Calculated properties

crystal; case; theory; remark; formation energy at the electrode's Fermi level (against fcc Al and N2 molecules) [eV]
Al on N's site in a stack of amorphous HfO2 between TiN(001) electrodes; 2.6 Å from the electrode's outer plane at interface 1, at a site bonded to 5 Ti, 8.6×10¹³ per cm²; PBEsol; "one site in one model; the defect moves or rebonds away from this site; includes a wider rearrangement of the stack; not checked against measurements"; 2.88